Calculated properties

bare Si(001)-(2×1) surface, biaxial strain −3.0%, reaction SiH2Cl2(g) → SiH2Cl* + Cl* (dissociative adsorption; the two halves go to the two atoms of one dimer) at whichever two nearby dimer atoms give the lowest path (bare Si and bare Si), 2.22 nm² cell by HSE06-D3(BJ)//r²SCAN+rVV10 (remark: r2SCAN+rVV10 missed its lab check on barriers) → barrier height referenced to the adsorbed state 0.12 eV, transition state energy with respect to the isolated reactants -0.49 eV, barrier for the reverse reaction 1.99 eV, energetic span δE, max(Ej − Ei) with state j after state i 0.12 eV
amorphous SiO2 with 4.1 OH per nm², carrying the product of O-H* + Ru(C6H6)(chd) → O-Ru(C6H6)(chd·H)*, reaction Ru(C6H6)(chd·H)* + H2 → RuH(C6H6)* + chd·H2, 1.45 nm² cell by rev-vdW-DF2//r²SCAN+rVV10 (remark: not checked against measurements; a lower path may exist; one patch of a glass that a learned potential made; the precursor's own reaction is doubtful; the reference surface relaxed to a lower form; the slab has a lower form) → surface reaction barrier starting from the adsorbed state 1.23 eV, TS energy relative to separated reactants 1.15 eV